With DFT-r2SCAN, we obtain for hcp Ag (No. 194) (under +1.5% shear between [11-20] and [0001]) a density of states within about 0.2 eV of the Fermi level of 0.267 states/eV per atom, a mean Fermi velocity of 14.22 10⁵ m/s, an energy relative to the unstrained cell of 0.162 meV/atom and a shear stress of 0.305 GPa. With PET-OMAD-S (machine-learned potential), we obtain for Al4PAs3 (No. 160) a lowest optical phonon at the zone centre (negative if imaginary) of 55.82 cm⁻¹, a mean lattice thermal conductivity at 300 K of 42.05 W/(m K), a lattice thermal conductivity across the c axis at 300 K of 47.01 W/(m K) and a mean lattice thermal conductivity at 300 K with a single isotope of each element of 42.05 W/(m K).